Calculated properties

| Crystal | Symmetry | Case | Theory | Result |
|---|---|---|---|---|
| Au3Pd2 | Cmcm, No. 63 | spin-orbit: if heavy | the Boltzmann equation for a metal (on r2SCAN's electron-phonon coupling, with PBEsol's spin-orbit correction) | ρph(300 K) from r2SCAN with any SOC correction 3.34 μΩ·cm; phonon-limited resistivity at 300 K along the most conductive direction (r2SCAN, with any spin-orbit correction) 2.65 μΩ·cm; r2SCAN electrical resistivity anisotropy ratio (max/min, including any SOC correction) 1.66; electron λ_mfp (300 K, r2SCAN, any SOC correction applied) 43.5 nm; r2SCAN Drude scattering time τ of electrons at 300 K, including any SOC correction 51.4 fs; r2SCAN resistivity of a square wire of width 8 nm at 300 K, including any spin-orbit correction 20.8 μΩ·cm |
| Zn13K | Fm-3c, No. 226 | spin-orbit: if heavy | phonons alone in r2SCAN, at 300 K | ρph(300 K) from r2SCAN with any SOC correction 14.02 μΩ·cm; electron λ_mfp (300 K, r2SCAN, any SOC correction applied) 23.1 nm |